DFT results

## rhombohedral IrBaF6 (11-20) (space group R-3, #148), F termination above F, F and BaIr, from the bulk band edges
r²SCAN results
IP: 7.0 eV

## orthorhombic SrBa2O3 (103) (space group Fddd, #70), SrBa2O3 termination above SrBa2O3, from the bulk band edges
r²SCAN results
IP: 3.5 eV

## Sr6CaZr(BO3)6 (space group R-3), (10-11) surface, ending in Sr over 2 O, from the bulk band edges
r²SCAN results
IP: 4.8 eV

## YPO4 (space group P21/c), (011) surface, ending in O over O and YP, from the bulk band edges
r²SCAN results
IP: 7.7 eV

## monoclinic VTi2O5 (132) (space group C2/c, #15), VTi2O5 termination above VTi2O5, from the bulk band edges
HSE results
IP: 4.8 eV

## triclinic Ga27As26N (10-1) (space group P1, #1), Ga9As8N termination above Ga, from the bulk band edges
r²SCAN results
IP: 5.0 eV

## Li7Nb8O24 (space group P1), (001) surface, ending in LiO over O, from the bulk band edges
HSE results
IP: 7.3 eV

## cubic LaSr3P3 (110) (space group P2_13, #198), P termination above SrLaP2, from the bulk band edges
r²SCAN+rVV10 results
IP: 3.9 eV